First-principles data

Within HSE06, monoclinic Sm4Cd2PdPtO12 in P2_1/c (remark: 4f levels left out) is found to have a calculated band gap of 2.38 eV. Zn2PtO4 in Cm (ion: O, by: vacancy, directions: 1) was studied in r2SCAN (on a learned potential's structures, which DFT didn't relax again where its forces were small, with any size correction from that potential's own relaxations) (remark: here with no correction for the supercell's size), where its migration energy for vacancy-mediated O diffusion along the most favorable pathway equals 2.66 eV. The (10-1) surface of Ni(NO3)2 in P21/c was studied in r2SCAN+U+rVV10, where its surface energy σ equals 0.50 J/m2. cubic PdSn2 in F-43m was studied in r²SCAN, where its compression modulus equals 85 GPa. A (111)-oriented surface of cubic HfAl2 in Fd-3m was studied in r²SCAN, where its surface energy σ equals 1.63 J/m2. Within r²SCAN, monoclinic Ba3(O2)4 in C2/m is found to have a calculated min. direct gap of 0.53 eV. orthorhombic Ag3NbS4 in Pmn2_1 was studied in r²SCAN, where its enthalpy of formation equals -0.55 eV/atom. trigonal Ba5Sb4Te3 in P-3m1 was studied in r2SCAN+rVV10, where its decomposition energy ΔE_d (compound minus competing phases) equals 56 meV atom⁻¹ and its density of states at the Fermi level equals 0.09 per eV per atom. Within r2SCAN+rVV10, trigonal ZrSn2S6 in P-31m is found to have a G-modulus of 19 GPa and a Young's modulus of 48 GPa. Within r²SCAN, orthorhombic Ti3Fe3AlSb3 in Imm2 is found to have an atomic volume of 16.0 Å³ per atom. Within r²SCAN, orthorhombic BiAlWO6 in Pna2_1 is found to have a calculated min. direct gap of 2.96 eV. Within r2SCAN+rVV10, PaO(OH)3·2H2O in C2 (no spin) is found to have an enthalpy of formation of -1.71 eV/atom. Within r²SCAN, tetragonal SrLaAlGeO6 in P4/nmm is found to have a volumetric mass density of 6.38 g/cm^3, a decomposition energy ΔE_d (compound minus competing phases) of 18 meV atom⁻¹ and an atomization energy per atom of 6.06 eV/atom. orthorhombic Bi2W2O9 in Cmc2_1 was studied in r²SCAN, where its net magnetization equals 0.00 μB per atom. tetragonal Ir2TiAl in I4/mmm was studied in r²SCAN, where its enthalpy of formation equals -1.01 eV/atom. In2Ga7AlAs10 in P1 was studied in r2SCAN+rVV10, where its decomposition energy ΔE_d (compound minus competing phases) equals 8 meV atom⁻¹ and its atomization energy per atom equals 3.48 eV/atom.